{"formula": "CaMo2O4", "sg": "Imma", "case": "molybdenum-site tungsten (W_Mo), 1 in 8", "xc": "HISS", "calculated largest energy gap near the Fermi level [eV]": 2.912, "calculated energy of the lowest unoccupied state relative to the highest occupied state [eV]": 2.912, "total spin moment per cell [μB]": 0.000, "maximum local spin moment [μB]": 1.932}